| compound | case | method | remark | result |
|---|---|---|---|---|
| Al(acac)(CH3)2 on the Pt(111) surface | acac: acetylacetonate | rev-vdW-DF2 | this method missed its lab check; a bond is so stretched that an adsorbate may be little more than its pieces; some starts fell apart, so it may be short-lived | adsorption energy (negative if bound) -1.74 eV; formation energy (against Al(s), CH4(g), H2O(g) and H2(g)) 2.93 eV |
| heavily thallium-doped 4H-SiC (P6_3mc) with 1.56% carbon-site substitution (7.6×10²⁰ cm⁻³) | dopants: neutral and periodic, site: hexagonal, neighbors: 4 Si, lattice: undoped r2SCAN, site symmetry: 3m, SOC: off | HSE06 on r2SCAN geometries | not checked against measurements; another form is close in energy, and other methods may prefer it | computed mean energy of the lowest minority-spin impurity band in the gap (above the valence band edge) 1.42 eV; computed bottom of the lowest minority-spin impurity band in the gap (above the valence band edge) 1.37 eV; computed top of the lowest minority-spin impurity band in the gap (above the valence band edge) 1.43 eV; filling of the lowest minority-spin impurity band in the gap 100 %; share on Tl of the lowest minority-spin impurity band in the gap 31 %; share on Tl's neighbors of the lowest minority-spin impurity band in the gap 26 % |
| gas-phase dissociative electron attachment e⁻ + Ti(OMe)4(AsH3) → Ti(OMe)4⁻ + AsH3 | - | r2SCAN-D4//ωB97X-D3(BJ) | not checked against measurements | thermochemical threshold energy at 0 K 0.06 eV |
| bixbyite In2O3 | Si_In-Zn_In pair, charge 0, C1 symmetry, atom: the defect's Si, with 4 O as neighbours | r²SCAN | the structure may be metastable in r2SCAN | on-site force constant (stiffest axis, with all other atoms held) 38.9 eV/Å²; on-site force constant (middle axis, with all other atoms held) 30.8 eV/Å²; on-site force constant (softest axis, with all other atoms held) 28.2 eV/Å² |